Simulation summary

Q: What does LDA give for a neutral In vacancy (VIn) (site 2 of 2) in tetragonal In5Ga3Te8 (I4/mmm) (32-atom supercell, elemental reference states) (remark: doubtful: it includes the strain energy of another functional's geometry)?
A: The defect formation energy is 1.0 eV.

Task: estimate the HSE06 result for the (110) facet of cubic MnRuNiAl (F-43m) (t_film = 4.1 Å).
Answer: calculated band gap 0.0 eV

Task: estimate the PBEsol result for rhombohedral PtNi2Sn4 (R-3m).
Answer: elastic constant C33 210.6 GPa, elastic constant C44 63.06 GPa, Poisson's ratio (Hill average) 0.308, longitudinal speed of sound in a polycrystal 4.349 km/s, transverse speed of sound in a polycrystal 2.291 km/s and elastic Debye temperature 286.6 K

Task: estimate the HSE06+D3(BJ) result for a sheet of rhombohedral HfSeHBr (R3m) (layer count 3) (remark: doubtful).
Answer: ionization potential 6.6 eV